Compound	System	Functional	Remark	Result
a-InGaZnO₄ at a low density of 5.53 g/cm³	Zn atom (bonded to 4 O at 1.89 to 2.03 Å), melt-quench model no. 1, without defects	LAK on r²SCAN geometries	such values missed their lab check; a learned potential made the glass	⁶⁷Zn C_Q 21.6 MHz
unsupported (100) nanosheet comprising 6 cationic layers of antipolar Pbca-HfO₂	indexed with a = 10.0 Å, b = 5.2 Å, c = 5.0 Å, no adsorbates	r²SCAN+rVV10	not checked against measurements; the k-mesh can miss a band edge	ionisation potential averaged over the two faces 7.45 eV; χ (mean of both faces) 3.13 eV; calculated band gap (counting any surface states) 4.3 eV